| compound | symmetry | theory | result |
|---|---|---|---|
| C2TaW | P63mc | r2SCAN | mass per unit volume 14.97 g/cc; signed distance to the hull of all other phases (positive above) 66 meV atom⁻¹; cohesion energy 8.15 eV/atom; N(E_F) 0.13 per eV per atom |
| LiN2O6Rb | Cm | HSE06 | calculated minimum direct band gap 4.69 eV |
| BeRe2Si3 | P4mm | r2SCAN | G-modulus 207 GPa; Young's modulus 487 GPa |
| CaCs2Si4 | P21/m | r2SCAN | mass per unit volume 3.07 g/cc; signed distance to the hull of all other phases (positive above) 35 meV atom⁻¹; cohesion energy 3.40 eV/atom |
| Li7Cu2Si | Imma | r2SCAN | volume 15.3 Å³ per atom |
| CuZn2Mn3O8 | C2/m | r2SCAN | volume 10.4 Å³ per atom |
| Sb2Sn | P-3m1 | r2SCAN | volume 29.0 Å³ per atom |
| F12Li3Mn2Ni | I41md | HSE06 | ΔH_f -2.74 eV/atom |
| Br2La2S | R-3m | r2SCAN+rVV10 | ΔH_f -2.26 eV/atom |
| Co2Y | I41/amd | r2SCAN | ΔH_f -0.05 eV/atom |
| half-Heusler LuPdSb | - | HSE06 | volume 22.8 Å³ per atom |
| Li4PbSb2 | R-3m | r2SCAN | volume 22.7 Å³ per atom |